First-principles data

the first transition state in the aqueous cleavage of the Ge-Ge bond of Ge(GeH3)(OH)2-GeH3 (a cluster model of germanium) by OH⁻ with N(CH3)4⁺ (3 further explicit waters, etchant at 1 mol/L, its parts already together, associative path; at this point: Ge-O forms) was studied in ωB97M-V/SMD//B3LYP-D4, where its Ge-Ge Wiberg bond order (bond to the leaving group) equals 0.94, its intrinsic atomic orbital charge on the central Ge equals 0.92 e, its intrinsic atomic orbital charge on the leaving Ge equals 0.25 e and its Ge-O Wiberg bond order (forming bond) equals 0.05.
The H–H complex (Hᵢ–Hᵢ) in diamond cubic Si (lowest formation energy configuration for each q) was studied in HSE06, where its lowest principal value of the elastic dipole (positive if it expands the crystal) (charge 0) equals 2.7 eV, its middle principal value of the elastic dipole (positive if it expands the crystal) (charge 0) equals 3.1 eV and its highest principal value of the elastic dipole (positive if it expands the crystal) (charge 0) equals 3.1 eV.
The reaction H* + H* → H2(g) (recombinative desorption) at neighbouring atoms of two dimers in one row (Si-H and Si-H) on H-terminated Si(001)-(2×1) with one Sb atom in the nearest equivalent surface site not bonded to the reaction site (no H bonded to Sb, surface unit cell of 2.36 nm²) was studied in ωB97M-V//r2SCAN+rVV10 (remark: not checked against measurements), where its reaction energy (to the separated products) equals 2.72 eV, its reaction energy (to the adsorbed products, before desorption) equals 2.67 eV and its desorption energy of the gaseous product equals 0.05 eV.
the reaction Ir(CH2CHCH2)3* → Ir(CH2CHCH2)2(CH2CCH2)* + H* on Si-terminated IrSi(011) (axes b < a < c) was studied in r2SCAN+rVV10//rev-vdW-DF2 (remark: the same calculation in rev-vdW-DF2 missed its lab check), where its activation barrier from the adsorbed reactant equals 1.31 eV and its energy of the transition state relative to the gas-phase reactant equals -1.31 eV.
gaseous AlMe(SiMe3) (name: methyl(trimethylsilyl)aluminium) was studied in ωB97X-D3(BJ), where its Al-C distance (center to ligand) equals 1.971 Å, its Al-Si distance equals 2.469 Å and its C-Al-Si angle equals 116 degrees.
the reaction Rh(C2H4)2Cp(g) + 18 H2O(g) → Rh(s) + 9 CO2(g) + 49/2 H2(g) was studied in ωB97M-V with measured sublimation enthalpies (remark: this method missed its lab check), where its reaction enthalpy at 298 K equals 6.25 eV.
Within DD-RSH-CAM, Fe on Ga's site in zinc-blende GaAs (space group F-43m) (remark: spin-orbit coupling matters here, and is left out; less sure for a partly filled d or f shell; this method missed its lab check) is found to have a transition level above valence band (0/-1) of 0.42 eV and a transition level below conduction band (0/-1) of 1.16 eV. Experiment gives GaAs (F-43m) a defect level above the valence band of 0.59 eV (for Fe, 300 K, acceptor) and a defect level below the conduction band of 0.85 eV (for Fe, 218 K, acceptor, substitutional, DLOS).
Within transition-state theory on optB88-vdW//r2SCAN+rVV10, the reaction B2H6 → B2H6* (in which its B-H bond parts) on amorphous Al₂O₃ film surface with an areal OH density of 7.2/nm² (A = 1.11 nm², P = 10 Pa) (remark: r2SCAN+rVV10 missed its lab check on sticking probabilities; includes a surface proton's move; one patch of a glass that a learned potential made; the slab has a lower form; with estimated vibrations) is found to have a Arrhenius activation energy of the reaction from the adsorbed state (250 °C) of 0.42 eV, a log10 of the rate constant of the reaction from the adsorbed state in s⁻¹ (250 °C) of 7.9 and a log10 of the forward rate per site in s⁻¹, ignoring the reverse reaction (250 °C) of 1.8.
An O atom (bonded to 1 In, 1 Ga and 1 Zn; 3.19 Å from the defect) at interstitial H (charge +1; as a hydroxyl; nearest metals Ga at 2.5 Å, Zn at 2.5 Å, Ga at 2.7 Å, Ga at 3.4 Å and In at 3.4 Å) in amorphous InGaZnO₄ cooled from the melt at 270 K/ps was studied in r2SCAN (remark: such values missed their lab check; a learned potential made the glass), where its quadrupole coupling C_Q of ¹⁷O equals 5.26 MHz and its field-gradient asymmetry η equals 0.32.
The band of the Si-O stretch of OH bonded to Si (mixed with the motion of the slab's own bonds; the lower in wavenumber of 2 such; one mode per cell) at the reacting site before the step O-SiHCl2* + H2O → O-SiHCl(OH)* + HCl (earlier: SiHCl3 binds at O-H and loses Cl as HCl) on amorphous SiO2 with 4.1 OH per nm² (1.5 nm² cell) was studied in rev-vdW-DF2 (remark: not checked against measurements; one small patch, and a learned potential made the glass), where its infrared intensity (per cell, field normal to the surface) equals 19 km/mol.
Within HSE06 ΔSCF, an Al atom (bonded to 4 O at 1.74 to 1.85 Å; 2.1 Å from the defect's centre; 4.1 Å into the amorphous Al2O3 from the interface at the Ga face (0001) of GaN) at an O vacancy (charge +2; 3.6 Å into the amorphous Al2O3 from the interface at the Ga face (0001) of GaN) in a stack of Al₂O₃/GaN(0001) (remark: atoms' shifts narrowly missed their lab check; one small model of the interface; the glass has partly ordered; includes a wider rearrangement of the stack; the frozen core made Al's shifts 12% off in test molecules) is found to have a core-level Al 2p binding-energy shift (relative to the mean line inside the amorphous Al2O3 without the defect) of 1.32 eV.
Within harmonic transition-state theory on RPBE//rev-vdW-DF2, the reaction Ni(tmeda)* → Ni(CH3N(CH2)CH2CH2N(CH3)CH3)* + H* on Al/Ni-terminated NiAl(110) (tmeda: tetramethylethylenediamine) (remark: the barrier may be too low, as DFT didn't follow the whole path) is found to have a log10 of the forward rate constant in s⁻¹ (200 °C) of 3.9, a log10 of the forward rate constant in s⁻¹ (300 °C) of 5.5, a log10 of the forward rate constant in s⁻¹ (400 °C) of 6.7 and a log10 of the backward rate constant in s⁻¹ (300 °C, per site at unit coverages) of 10.9.
wurtzite GaN containing 41.7 at.% scandium relative to total cations ((0001) layer under equibiaxial strain of 0%, one Ga₂₈Sc₂₀N₄₈ special quasi-random cell, domain-wall-free polarity inversion through the h-BN-like layered structure) was studied in r2SCAN+rVV10, where its volume per cation site (at the transition state) equals 22.97 Å³, its c/a ratio (at the transition state) equals 1.433 and its calculated band gap (at the transition state) equals 2.2 eV.
gaseous SnHF2 (name: difluorohydridotin) was studied in ωB97M-V//ωB97X-D3(BJ) (remark: not checked against measurements), where its vertical ionization energy equals 10.00 eV, its adiabatic ionization energy equals 8.92 eV, its vertical electron affinity equals 2.45 eV, its adiabatic electron affinity equals 3.01 eV and its anion vertical detachment energy equals 3.36 eV.
Within HSE06-D3(BJ)//r2SCAN+rVV10, the etch step *Hf + *OH + HCl(g) → *Hf-Cl + H2O(g) (HCl turning OH into H2O) on aminated monoclinic HfO2(001), with 3.8 bridging NH2 and 3.8 bridging OH per nm² (1.06 nm² cell) (remark: not checked against measurements; the surface is metastable, as it has a lower form) is found to have an adsorption energy before reaction (negative if bound) of -0.32 eV and a reaction energy (from the separated reactants to the separated products, at the best site found) of 0.53 eV.
Within r2SCAN, an O atom (bonded to 2 Ga and 2 Zn; 3.52 Å from the defect) at interstitial H (charge +1; as a hydroxyl; nearest metals Ga at 2.3 Å, In at 2.4 Å, Ga at 2.5 Å, Ga at 2.8 Å and In at 3.0 Å) in amorphous In-Ga-Zn oxide (In:Ga:Zn = 2:1:1) (remark: not checked against measurements; a learned potential made the glass; without the cell's charged background, about 0.2 eV higher per unit of positive charge; with the core hole its sign may differ) is found to have an initial-state O 1s binding-energy shift (relative to its element's mean in the defect-free film) of 0.35 eV and an initial-state O 1s binding-energy shift (relative to the same atom without the defect) of -0.07 eV.